PuCoC2 (Amm2), +0.75% biaxial strain in the (001) plane by LDA → near-Fermi-level density of states (DOS, window half-width ≈ 0.2 eV) 1.861 states/eV per atom, average Fermi velocity 0.810 10⁵ m/s, spin polarisation in the vicinity of the Fermi level 85.42 %, largest single-site spin moment (m_max) 4.683 μB
tetragonal CoPtNi2Ag4 (I4mm) by PBEsol+SOC → near-Fermi-level density of states (DOS, window half-width ≈ 0.2 eV) 1.269 states/eV per atom, largest single-site spin moment (m_max) 1.811 μB, largest absolute orbital contribution to an atom's magnetic moment 0.136 μB
ScRhSnAl4 (P4/mmm), -0.5% biaxial strain in the (100) plane by HSE06 → near-Fermi-level density of states (DOS, window half-width ≈ 0.2 eV) 0.251 states/eV per atom, strain-induced change in total energy 0.617 meV/atom, average of the two in-plane principal stresses (tension taken as positive) -1.138 GPa
rhombohedral FeMn3Ni3 (R3m), at the lattice parameters of FePt3Ni3 by r2SCAN → near-Fermi-level density of states (DOS, window half-width ≈ 0.2 eV) 0.866 states/eV per atom, spin polarisation in the vicinity of the Fermi level -56.89 %, largest single-site spin moment (m_max) 3.600 μB
SnPt2S2Se4 (P3m1), -0.75% uniaxial strain along [0001] by SOGGA11 → near-Fermi-level density of states (DOS, window half-width ≈ 0.2 eV) 0.081 states/eV per atom
ScCrW4 (Cm), at 1.5 GPa by r2SCAN → near-Fermi-level density of states (DOS, window half-width ≈ 0.2 eV) 0.680 states/eV per atom
Ru3NiAl6 (Amm2) by HSE06 → near-Fermi-level density of states (DOS, window half-width ≈ 0.2 eV) 0.247 states/eV per atom
tetragonal Zr2RhNiCu2In2 (P-4m2) by r2SCAN+rVV10 → near-Fermi-level density of states (DOS, window half-width ≈ 0.2 eV) 0.596 states/eV per atom
CsCl-type RhIn (Pm-3m), uniaxially strained by +1.5% along [111] by PBEsol → near-Fermi-level density of states (DOS, window half-width ≈ 0.2 eV) 0.612 states/eV per atom, average Fermi velocity 3.802 10⁵ m/s, strain-induced change in total energy 2.344 meV/atom, σ_uniaxial (tensile > 0) 3.048 GPa
monoclinic Ag2CuIn4 (C2/m), under 1 GPa pressure by r2SCAN → near-Fermi-level density of states (DOS, window half-width ≈ 0.2 eV) 0.354 states/eV per atom
Cs3In3As2 (R-3m), on the lattice of Cs3In3P2 by r2SCAN (remark: doubtful: the average over energy may be far from the value at the Fermi level itself, and can even change the other way) → near-Fermi-level density of states (DOS, window half-width ≈ 0.2 eV) 1.098 states/eV per atom
monoclinic Sb3GaPAs3 (Cm), at the lattice parameters of In3GaPAs3 by r2SCAN → near-Fermi-level density of states (DOS, window half-width ≈ 0.2 eV) 0.398 states/eV per atom
tetragonal Ti2FeCo (P4/mmm) by vdW-DF2 → near-Fermi-level density of states (DOS, window half-width ≈ 0.2 eV) 0.765 states/eV per atom, average Fermi velocity 2.944 10⁵ m/s, spin polarisation in the vicinity of the Fermi level 37.66 %, largest single-site spin moment (m_max) 0.665 μB
cubic Cs2NbI6 (Fm-3m) by LDA (remark: doubtful: a missing or small moment may come from starting with too little spin, or none) → near-Fermi-level density of states (DOS, window half-width ≈ 0.2 eV) 1.083 states/eV per atom
tetragonal MoCo4Al5 (P4/mmm), (100) biaxial strain, ε∥ = -3%, ε⊥ = 0 by PBEsol → near-Fermi-level density of states (DOS, window half-width ≈ 0.2 eV) 0.573 states/eV per atom, strain-induced change in total energy 30.44 meV/atom, average of the two in-plane principal stresses (tension taken as positive) -14.51 GPa
tetragonal Zr4RuCo (I422) by r2SCAN → near-Fermi-level density of states (DOS, window half-width ≈ 0.2 eV) 0.868 states/eV per atom
monoclinic Sr2Ca3Ir2 (C2/m) by mBEEF → near-Fermi-level density of states (DOS, window half-width ≈ 0.2 eV) 0.489 states/eV per atom
monoclinic Tl4SSe (C2/m), (010) biaxial strain, ε∥ = -2.4%, ε⊥ = 0 by HSE06 → near-Fermi-level density of states (DOS, window half-width ≈ 0.2 eV) 0.060 states/eV per atom
monoclinic HfRu2TiN2 (Pm), at the lattice parameters of HfZr2TiN2 by r2SCAN → near-Fermi-level density of states (DOS, window half-width ≈ 0.2 eV) 0.253 states/eV per atom
monoclinic PbSn2ZnS4 (P2/m) by HSE06 → near-Fermi-level density of states (DOS, window half-width ≈ 0.2 eV) 0.031 states/eV per atom
TaV7 (I4/mmm) by PBEsol → near-Fermi-level density of states (DOS, window half-width ≈ 0.2 eV) 1.689 states/eV per atom
hexagonal Lu3NiGa2Zn3 (P-62m) by r2SCAN → near-Fermi-level density of states (DOS, window half-width ≈ 0.2 eV) 0.586 states/eV per atom
tetragonal CoNb6 (I4/mmm), uniaxially strained by -0.75% along [001] by WC → near-Fermi-level density of states (DOS, window half-width ≈ 0.2 eV) 1.048 states/eV per atom
monoclinic Mo2SSe3 (Pm), at the lattice parameters of Hf2SSe3 by r2SCAN+rVV10 → near-Fermi-level density of states (DOS, window half-width ≈ 0.2 eV) 0.496 states/eV per atom
Sc2BiSe (R3m) by r2SCAN → near-Fermi-level density of states (DOS, window half-width ≈ 0.2 eV) 0.604 states/eV per atom, average Fermi velocity 3.190 10⁵ m/s
MoB (I41/amd), at 2 GPa by r2SCAN+SOC → near-Fermi-level density of states (DOS, window half-width ≈ 0.2 eV) 0.310 states/eV per atom
tetragonal CaLaRh4Ge4 (P4/mmm) by PBEsol → near-Fermi-level density of states (DOS, window half-width ≈ 0.2 eV) 0.446 states/eV per atom, G_VRH 66.15 GPa, Young's modulus (Voigt–Reuss–Hill average) 168.6 GPa, C11 208.7 GPa, C12 96.00 GPa, C13 84.03 GPa
orthorhombic TiMoAs2 (Pmc21), uniaxially strained by +2% along [001] by PBEsol → near-Fermi-level density of states (DOS, window half-width ≈ 0.2 eV) 0.462 states/eV per atom, strain-induced change in total energy 3.368 meV/atom, σ_uniaxial (tensile > 0) 3.262 GPa
hexagonal Ti4Al3 (P6/mmm), uniaxially strained by +1% along [11-20] by vdW-DF-C09 → near-Fermi-level density of states (DOS, window half-width ≈ 0.2 eV) 0.592 states/eV per atom
Hf2FeIr3 (Cmmm) by r2SCAN → near-Fermi-level density of states (DOS, window half-width ≈ 0.2 eV) 0.509 states/eV per atom, spin polarisation in the vicinity of the Fermi level -31.97 %, largest single-site spin moment (m_max) 2.683 μB
tetragonal Pd5AuCd2 (I4/mmm) by PBEsol → near-Fermi-level density of states (DOS, window half-width ≈ 0.2 eV) 0.672 states/eV per atom
FeCoPI, 2D sheet, +2% in-plane biaxial strain by rSCAN → near-Fermi-level density of states (DOS, window half-width ≈ 0.2 eV) 0.654 states/eV per atom